First-principles data

When CsCrS2 in R-3m, No. 166 is calculated with PBE, the maximum magnetic moment on an individual atom is 2.80 Bohr magnetons, the saturation magnetization is 0.00 T and the energetic preference for ferromagnetism over the lowest-lying alternative ordering is 0.0 meV per magnetic atom.
We ran r²SCAN on MnFeCrS4 in Imma, No. 74 and found that its maximum magnetic moment on an individual atom is 3.94 Bohr magnetons, its saturation magnetization is 0.28 T and its energetic preference for ferromagnetism over the lowest-lying alternative ordering is -275 meV per magnetic atom.